Calculated properties

When a neutral H interstitial defect in Al1 In3 Sb4 (space group P-1, #2) (32-atom cell, μ_i = μ_i(pure element)) is calculated with WC (remark: doubtful: it includes the strain energy of another functional's geometry), the formation energy E_f is 0.62 eV.

We ran PET-OMat-S (machine-learned potential) on a neutral As vacancy in As1 Ga2 In2 Sb3 (space group Amm2, #38) (32-atom cell, μ_i = μ_i(pure element)) and found that its formation energy E_f is 2.05 eV.

We ran hybrid DFT (HSE06) on a neutral C interstitial in Fe3Co2Ni7 (space group Amm2) (24-atom cell, from the pure elements) (remark: doubtful: it includes the strain energy of another functional's geometry) and found that its formation energy E_f is 2.05 eV.

We ran DFT (r2SCAN) on a neutral P vacancy (next to 3 Cu) in Sr2CoCuP2 (space group P-6m2) (24-atom cell, from the pure elements) and found that its formation energy E_f is 3.53 eV.